Calculated properties

formula & system & functional & remark & quadrupole coupling C_Q of ¹¹⁵In [MHz] & field-gradient asymmetry η \\
\hline
low-density a-InGaZnO4 (ρ = 5.24 g/cm³) & In atom (bonded to 5 O; 2.64 Å from the defect) at interstitial H (charge -1; as a hydroxyl; nearest metals In at 2.6 Å, In at 2.6 Å, Ga at 2.7 Å, Ga at 2.8 Å and In at 2.8 Å) & DFT (r2SCAN) & such values missed their lab check, which had only other elements; a learned potential made the glass; metals trap two of the electrons, and in HSE06 such forms are almost never as stable as charge +1 & 247 & 0.33 \\